{"formula": "bare bixbyite In2O3(111)", "case": "surface O atom (bonded to 3 In, and to C of the adsorbate; 0.1 Å above the adsorbate-free surface's top heavy atom) beside intact adsorbed acetylacetone (enol), coverage 0.56 per nm²", "xc": "r²SCAN+rVV10", "remark": "at best metastable, as a reacted form is lower", "min. O-In bond distance [Å]": 2.25, "longest O–In bond length [Å]": 2.43, "O–C bond length to the adsorbate [Å]": 1.44}
{"formula": "Ge", "sg": "Fd-3m", "case": "Ti on Ge's site at the Lomer edge dislocation, Burgers vector 1/2⟨110⟩, line along ⟨110⟩, glide plane (001), core structure: 5/7 ring, one defect per 16.1 Å of line", "xc": "r²SCAN", "remark": "the crystal between the cell's cores is strongly sheared", "distance between titanium and its closest atom in the bulk, charge 0 [Å]": 2.52, "net charge on the titanium atom from Löwdin population analysis, for the bulk defect with total charge 0 [e]": 0.95, "ΔV_rel (bulk, q = 0) [Å3]": 7.1}
{"formula": "HCHO adsorbed on Mo(110) precovered with 6.2 Br per nm²", "case": "1.12 nm² cell", "xc": "optB88-vdW//rev-vdW-DF2", "remark": "the same calculation in rev-vdW-DF2 missed its lab check on clean surfaces", "adsorbate binding energy (negative = attractive) [eV]": -1.71, "ΔE_ads relative to the clean surface (positive = weaker adsorption) [eV]": 0.63}
{"formula": "the reaction BH2F* → BH2* + F* on Ir(100)", "xc": "RPBE//rev-vdW-DF2", "remark": "the path may rise further; only an estimate, as no saddle converged; a reactant or product has no intact minimum; further bonds break past the saddle", "TS energy vs. gas-phase reactant [eV]": 0.11}